First-principles data

| Compound | Space group | System | Functional | Remark | Result |
|---|---|---|---|---|---|
| Zr$_{2}$Ni$_{2}$P$_{3}$ | P-1 | point defect Pd$_\text{Ni}$ (site 1 of 2), 1 out of 8 | HSE12s | - | electronic DOS in a window of about ±0.4 eV centered on the Fermi energy 0.295 states/eV per atom |
| La$_{2}$Pd$_{3}$AuP$_{4}$ | P-4m2 | - | vdW-DF3-opt2 | - | electronic DOS in a window of about ±0.4 eV centered on the Fermi energy 0.342 states/eV per atom |
| NbW$_{2}$Mo$_{5}$ | I4/mmm | point defect Nb$_\text{W}^{×}$, simulation box of 32 atoms | r²SCAN | - | electronic DOS in a window of about ±0.4 eV centered on the Fermi energy 0.460 states/eV per atom |
| ScAuAl | P-62c | point defect Zn$_\text{Au}$ (next to 6 Al and 3 Sc), 1 out of 12 | vdW-DF3-opt2 | - | electronic DOS in a window of about ±0.4 eV centered on the Fermi energy 0.426 states/eV per atom |
| Ti$_{3}$CoAl$_{8}$ | P2/m | point defect V$_\text{Al}^{×}$ (site 4 of 5), simulation box of 24 atoms | GGA-PBEsol | - | electronic DOS in a window of about ±0.4 eV centered on the Fermi energy 0.601 states/eV per atom |
| ZrAuCu$_{4}$ | F-43m | - | GGA-PBEsol | doubtful: the average over energy may be far from the value at the Fermi level itself, and can even change the other way | electronic DOS in a window of about ±0.4 eV centered on the Fermi energy 0.447 states/eV per atom |
| NbNi$_{2}$Al | P6$_{3}$/mmc | - | LDA (VWN) | - | electronic DOS in a window of about ±0.4 eV centered on the Fermi energy 0.582 states/eV per atom |
| LaPt$_{4}$Zn$_{6}$ | P-6m2 | point defect Au$_\text{Zn}$ (11-fold site), 1 out of 18 | r²SCAN | - | electronic DOS in a window of about ±0.4 eV centered on the Fermi energy 0.348 states/eV per atom |
| La$_{6}$As$_{3}$TeSe$_{2}$ | P-1 | - | r²SCAN | - | electronic DOS in a window of about ±0.4 eV centered on the Fermi energy 0.409 states/eV per atom |
| Rh2MoO6 | P42/mnm | - | HSEsol | - | electronic DOS in a window of about ±0.4 eV centered on the Fermi energy 0.054 states/eV per atom |
| ordered YNi$_{2}$Sn$_{0.5}$Ge$_{1.5}$ | P-4m2 | - | vdW-DF-C09 | - | electronic DOS in a window of about ±0.4 eV centered on the Fermi energy 0.581 states/eV per atom |
| Ti5Ta3C4 | R3m | - | GGA-PBEsol | - | electronic DOS in a window of about ±0.4 eV centered on the Fermi energy 0.649 states/eV per atom |
| TaMoRh$_{3}$Co$_{3}$ | P-6m2 | point defect Co$_\text{Rh}^{×}$, simulation box of 24 atoms | HSE | - | electronic DOS in a window of about ±0.4 eV centered on the Fermi energy 0.353 states/eV per atom; DOS spin polarization near E$_{F}$ -10.24 %; max. atomic spin moment m$_{s}$ 1.974 μB |
| HfRh$_{6}$Al$_{5}$ | C2/m | - | optB86b-vdW | - | electronic DOS in a window of about ±0.4 eV centered on the Fermi energy 0.409 states/eV per atom |
| BaCu$_{8}$P$_{4}$ | P-1 | - | GGA-PBEsol | - | electronic DOS in a window of about ±0.4 eV centered on the Fermi energy 0.318 states/eV per atom |
| Si$_{7}$C | Cm | point defect B$_\text{C}$ (site 1 of 2), dopant: B, 16.7% | GFN1-xTB (tight binding) | - | electronic DOS in a window of about ±0.4 eV centered on the Fermi energy 0.148 states/eV per atom |